Simulation summary

DFT (r2SCAN) predicts that AuAgPd₂ (Imma, orthorhombic) has a states at the Fermi level per eV per atom of its element (Pd 4d) of 0.69, a states at the Fermi level per eV per atom of its element (Ag 4d) of 0.037 and a states at the Fermi level per eV per atom of its element (Au 5d) of 0.11.
r2SCAN shifted to the HSE06 gap predicts that Tc₃K₂Se₆ (C2/c, monoclinic) has a refractive index at 589 nm (perpendicular to the bc plane) of 3.60, a refractive index at 589 nm (along b) of 4.03 and a refractive index at 589 nm (along c) of 4.10.
r2SCAN+rVV10 gives Bi₄Au₂Pd (R-3m, rhombohedral) a states at the Fermi level per eV per atom of its element (Pd 4d) of 0.27, a states at the Fermi level per eV per atom of its element (Au 5d) of 0.11, a states at the Fermi level per eV per atom of its element (Bi 6s) of 0.039 and a states at the Fermi level per eV per atom of its element (Bi 6p) of 0.53.
DFT (r2SCAN) gives the 119Sn nuclear gamma resonance (NGR) spectrum of SnLaSi (Cmcm, orthorhombic) an isomer shift against CaSnO3 or SnO2 (Sn) of 2.23 mm/s, a quadrupole splitting (Sn) of 1.78 mm/s, a field gradient Vzz (Sn) of -20.6 ×10²¹ V/m² and a field gradient's asymmetry (Sn) of 0.51.